Simulation summary

Formula, System, Method, Remark, Result
gaseous Pt(OH)(acac), name: (acetylacetonato)(hydroxo)platinum, B2GP-PLYP-D3(BJ)//ωB97X-D3(BJ), not checked against measurements, vertical ionization energy 8.29 eV; adiabatic ionisation energy 7.79 eV; EA (vertical) 1.10 eV; adiabatic electron affinity 1.61 eV
gaseous Ti(GeH3)Cl3, name: trichloro(germyl)titanium, CCSD(T)//ωB97X-D3(BJ), not checked against measurements, vertical ionization energy 9.67 eV; adiabatic IP (cation undergoes rearrangement) 8.30 eV; EA (vertical) 2.08 eV; adiabatic electron affinity 2.63 eV; vertical photodetachment energy of the anion 3.04 eV
gaseous Mg(EtCp)(NH2), name: amido(ethylcyclopentadienyl)magnesium, r2SCAN-D4//ωB97X-D3(BJ), not checked against measurements, vertical ionization energy 7.55 eV; adiabatic ionisation energy 7.61 eV
gaseous Ru(vtms)(CO)4, name: tetracarbonyl(vinyltrimethylsilane)ruthenium, r2SCAN-D4//ωB97X-D3(BJ), not checked against measurements, vertical ionization energy 8.03 eV; adiabatic ionisation energy 7.38 eV; adiabatic electron affinity 1.03 eV; vertical photodetachment energy of the anion 2.10 eV
gaseous CoCp(N2), name: (cyclopentadienyl)(dinitrogen)cobalt, CCSD(T)//ωB97X-D3(BJ), -, vertical ionization energy 7.07 eV
gaseous GeMe3(dmp), name: (3-dimethylaminopropyl)trimethylgermane, PBE0-D3(BJ)//ωB97X-D3(BJ), not checked against measurements, vertical ionization energy 8.02 eV; adiabatic IP (cation undergoes rearrangement) 7.16 eV
gaseous LaPhCl2, name: dichloro(phenyl)lanthanum, B2GP-PLYP-D3(BJ)//ωB97X-D3(BJ), not checked against measurements, vertical ionization energy 8.91 eV; adiabatic IP (cation undergoes rearrangement) 7.45 eV; EA (vertical) 1.05 eV; adiabatic EA (anion rearranges during geometry optimization) 1.17 eV; anion vertical detachment energy (after anion rearrangement) 1.36 eV
gaseous La(NH2)(OEt)2, name: amidodiethoxolanthanum, ωB97M-V//ωB97X-D3(BJ), not checked against measurements, vertical ionization energy 8.39 eV; adiabatic ionisation energy 7.48 eV; EA (vertical) 0.18 eV; adiabatic electron affinity 0.28 eV; vertical photodetachment energy of the anion 0.41 eV
gaseous MnCp(OH), name: (cyclopentadienyl)(hydroxo)manganese, CCSD(T)//ωB97X-D3(BJ), not checked against measurements, vertical ionization energy 8.10 eV; adiabatic ionisation energy 7.84 eV
gaseous Hf(OMe)4(OMe2), name: (dimethyl ether)tetramethoxohafnium, B2GP-PLYP-D3(BJ)//ωB97X-D3(BJ), not checked against measurements, vertical ionization energy 9.12 eV; adiabatic IP (cation undergoes rearrangement) 7.97 eV
gaseous Cu(thd)2, "name: bis(2,2,6,6-tetramethyl-3,5-heptanedionato)copper", PBE0-D3(BJ)//ωB97X-D3(BJ), not checked against measurements, vertical ionization energy 7.61 eV; EA (vertical) 0.34 eV; adiabatic electron affinity 1.19 eV; vertical photodetachment energy of the anion 2.32 eV
gaseous Mg(EtCp)(OH), name: (ethylcyclopentadienyl)(hydroxo)magnesium, r2SCAN-D4//ωB97X-D3(BJ), not checked against measurements, vertical ionization energy 8.22 eV; adiabatic ionisation energy 7.97 eV
gaseous MgCp(SiMe3), name: (cyclopentadienyl)(trimethylsilyl)magnesium, ωB97M-V//ωB97X-D3(BJ), not checked against measurements, vertical ionization energy 8.01 eV; adiabatic ionisation energy 7.35 eV
gaseous VCp(OH), name: (cyclopentadienyl)(hydroxo)vanadium, CCSD(T)//ωB97X-D3(BJ), not checked against measurements, vertical ionization energy 7.08 eV; adiabatic ionisation energy 6.94 eV
gaseous GaMe2(tBu), name: (tert-butyl)dimethylgallium, CCSD(T)//ωB97X-D3(BJ), -, vertical ionization energy 8.55 eV
gaseous AlMe2(OCH2CF3), "name: dimethyl(2,2,2-trifluoroethoxo)aluminium", CCSD(T)//ωB97X-D3(BJ), not checked against measurements, vertical ionization energy 10.22 eV; adiabatic IP (cation undergoes rearrangement) 8.94 eV; adiabatic electron affinity 0.26 eV; vertical photodetachment energy of the anion 1.18 eV
gaseous GaMe2(NEtMe), name: (ethylmethylamido)dimethylgallium, CCSD(T)//ωB97X-D3(BJ), -, vertical ionization energy 7.92 eV
gaseous Hf(SiH3)(NMe2)3, name: tris(dimethylamido)(silyl)hafnium, PBE0-D3(BJ)//ωB97X-D3(BJ), not checked against measurements, vertical ionization energy 7.68 eV; adiabatic ionisation energy 7.33 eV
gaseous WCp(NO), name: (cyclopentadienyl)(nitrosyl)tungsten, CCSD(T)//ωB97X-D3(BJ), not checked against measurements; a ground state's spin is unsure, vertical ionization energy 6.82 eV; adiabatic ionisation energy 6.59 eV; EA (vertical) 1.40 eV; adiabatic electron affinity 1.52 eV
gaseous MoCl5(NiPr2), name: pentachloro(diisopropylamido)molybdenum, ωB97M-V//ωB97X-D3(BJ), not checked against measurements; far from the other functionals; spin-contaminated, vertical ionization energy 8.91 eV
gaseous PMe2(NEtMe), name: (ethylmethylamino)dimethylphosphine, ωB97M-V//ωB97X-D3(BJ), not checked against measurements, vertical ionization energy 8.14 eV; adiabatic ionisation energy 7.12 eV
gaseous La(iPrCp), name: (isopropylcyclopentadienyl)lanthanum, CCSD(T)//ωB97X-D3(BJ), "not checked against measurements; a ground state's spin is unsure; not a one-electron transition, so may not be a spectrum's first strong band", vertical ionization energy 4.86 eV
gaseous S(OiPr)2, name: diisopropoxosulfur, PBE0-D3(BJ)//ωB97X-D3(BJ), not checked against measurements, vertical ionization energy 8.18 eV; adiabatic ionisation energy 7.50 eV; adiabatic electron affinity 0.22 eV; vertical photodetachment energy of the anion 2.52 eV
gaseous IrCp(NCMe), name: (acetonitrile)(cyclopentadienyl)iridium, PBE0-D3(BJ)//ωB97X-D3(BJ), not checked against measurements, vertical ionization energy 7.62 eV; adiabatic IP (cation undergoes rearrangement) 6.88 eV; EA (vertical) 0.22 eV; vertical photodetachment energy of the anion 0.83 eV